First-principles data

Formula; Symmetry; System; Method; Remark; Result
Ta5B6; Cmmm, orthorhombic; r2SCAN-relaxed structure, a < c < b; LAK; -; "ballistic conductance per unit area across the (001) plane 0.563 ×10¹⁵ S/m²; ballistic conductance per unit area across the (100) plane 0.603 ×10¹⁵ S/m²; ballistic conductance per unit area across the (010) plane 0.547 ×10¹⁵ S/m²; ballistic conductance per unit area across the (110) plane 0.605 ×10¹⁵ S/m²; ballistic conductance per unit area across the (101) plane 0.573 ×10¹⁵ S/m²; ballistic conductance per unit area across the (011) plane 0.563 ×10¹⁵ S/m²"
ZrSi2; Cmcm; -; r2SCAN + spin-orbit coupling; not checked against measurements; "ballistic conductance per unit area across the (001) plane 0.371 ×10¹⁵ S/m²; ballistic conductance per unit area across the (100) plane 0.329 ×10¹⁵ S/m²; ballistic conductance per unit area across the (010) plane 0.207 ×10¹⁵ S/m²; ballistic conductance per unit area across the (110) plane 0.325 ×10¹⁵ S/m²; ballistic conductance per unit area across the (101) plane 0.343 ×10¹⁵ S/m²; ballistic conductance per unit area across the (011) plane 0.366 ×10¹⁵ S/m²"
CaRhSn2; Cmcm, orthorhombic; r2SCAN-relaxed structure, a < c < b; LAK; -; ballistic conductance per unit area across the (111) plane 0.417 ×10¹⁵ S/m²
MgGa2; P63/mmc, hexagonal; r2SCAN lattice parameters and atomic positions; HSE06; -; "ballistic conductance per unit area across the (0001) plane 0.375 ×10¹⁵ S/m²; ballistic conductance per unit area across the (10-10) plane 0.470 ×10¹⁵ S/m²; ballistic conductance per unit area across the (11-20) plane 0.484 ×10¹⁵ S/m²; ballistic conductance per unit area across the (10-11) plane 0.462 ×10¹⁵ S/m²"
rock-salt nickel hydride; -; r2SCAN lattice parameters and atomic positions; HSE06; -; "ballistic conductance per unit area across the (001) plane 1.07 ×10¹⁵ S/m²; ballistic conductance per unit area across the (110) plane 1.06 ×10¹⁵ S/m²; ballistic conductance per unit area across the (111) plane 1.02 ×10¹⁵ S/m²"
AgAuCd2; Fm-3m, cubic; r2SCAN lattice parameters and atomic positions; r²SCAN; the lattice has imaginary phonons at 295 K in one or more functionals; "ballistic conductance per unit area across the (001) plane 0.782 ×10¹⁵ S/m²; ballistic conductance per unit area across the (110) plane 0.764 ×10¹⁵ S/m²; ballistic conductance per unit area across the (111) plane 0.794 ×10¹⁵ S/m²"
AlB2-type BaGa2; -; r2SCAN lattice parameters and atomic positions; GGA-PBEsol; -; "ballistic conductance per unit area across the (0001) plane 0.172 ×10¹⁵ S/m²; ballistic conductance per unit area across the (10-10) plane 0.336 ×10¹⁵ S/m²; ballistic conductance per unit area across the (11-20) plane 0.339 ×10¹⁵ S/m²; ballistic conductance per unit area across the (10-11) plane 0.301 ×10¹⁵ S/m²"
SrCdGe; Pnma, orthorhombic; at the r2SCAN equilibrium geometry, lattice constants ordered b < a < c; r2SCAN + spin-orbit coupling; its Fermi surface is small, so slight doping could change this greatly; ballistic conductance per unit area across the (111) plane 0.0442 ×10¹⁵ S/m²
Zr2Ni2Sn; P42/mnm; r2SCAN structure; r²SCAN; -; "ballistic conductance per unit area across the (001) plane 0.367 ×10¹⁵ S/m²; ballistic conductance per unit area across the (100) plane 0.261 ×10¹⁵ S/m²; ballistic conductance per unit area across the (110) plane 0.250 ×10¹⁵ S/m²; ballistic conductance per unit area across the (101) plane 0.326 ×10¹⁵ S/m²; ballistic conductance per unit area across the (111) plane 0.309 ×10¹⁵ S/m²"
Pd5Cu5B2; F-43m, cubic; r2SCAN lattice parameters and atomic positions; LAK; -; "ballistic conductance per unit area across the (001) plane 0.306 ×10¹⁵ S/m²; ballistic conductance per unit area across the (110) plane 0.328 ×10¹⁵ S/m²; ballistic conductance per unit area across the (111) plane 0.332 ×10¹⁵ S/m²"
PbNb3S6; P63/mcm, hexagonal; r2SCAN lattice parameters and atomic positions; r²SCAN; -; "ballistic conductance per unit area across the (0001) plane 0.0496 ×10¹⁵ S/m²; ballistic conductance per unit area across the (10-10) plane 0.243 ×10¹⁵ S/m²; ballistic conductance per unit area across the (11-20) plane 0.243 ×10¹⁵ S/m²; ballistic conductance per unit area across the (10-11) plane 0.230 ×10¹⁵ S/m²"
Li2MgIn; Fm-3m, cubic; r2SCAN lattice parameters and atomic positions; HSE06; -; "ballistic conductance per unit area across the (001) plane 0.621 ×10¹⁵ S/m²; ballistic conductance per unit area across the (110) plane 0.644 ×10¹⁵ S/m²; ballistic conductance per unit area across the (111) plane 0.668 ×10¹⁵ S/m²"